Computed values

## otherwise clean InN(11-20), reaction H2(g) + CH3* → H* + CH4(g) (exchange with a surface group; the molecule's H atom bonds to the surface group's C atom, and the rest of the molecule stays on the surface) at a surface In atom, a neighbouring N bears H, 1.40 nm² cell
r2SCAN+rVV10 results
R(H-C) in the transition-state geometry, new bond: 1.49 Å
TS bond length of the H–H bond that is cleaved: 1.00 Å
transition-state interatomic distance of the In–C bond broken in the reaction: 2.35 Å
lower-bound estimate of the transition structure's imaginary frequency: 1092 1/cm

## hydroxylated hexagonal La2O3(0001), with 10.0 OH per nm², reaction O-H* + O-AlMe2* → (O)2AlMe* + CH4 (later ligand exchange; following O-H* + AlMe3 → O-AlMe2* + CH4; the grafted Al is bonded to one O and one OH of the surface), 1.20 nm² cell
r2SCAN+rVV10 results
remark: other bonds change too
R(H-C) in the transition-state geometry, new bond: 1.90 Å
R(Al-O) in the transition-state geometry, new bond: 1.85 Å
transition-state interatomic distance of the O–H bond broken in the reaction: 0.99 Å
transition-state interatomic distance of the Al–C bond broken in the reaction: 2.77 Å
lower-bound estimate of the transition structure's imaginary frequency: 132 1/cm

## hydroxylated monoclinic HfO$_2$(-111) with 2.3 singly coordinated (terminal) OH, 2.3 bridging OH and 2.3 H$_2$O per nm², reaction O-H* + InMe3 → O-InMe2* + CH4 (first ligand exchange), 1.31 nm² slab cell
r2SCAN+rVV10 results
R(H-C) in the transition-state geometry, new bond: 1.41 Å
R(In-O) in the transition-state geometry, new bond: 2.17 Å
transition-state interatomic distance of the O–H bond broken in the reaction: 1.24 Å
transition-state interatomic distance of the In–C bond broken in the reaction: 2.45 Å
lower-bound estimate of the transition structure's imaginary frequency: 1057 1/cm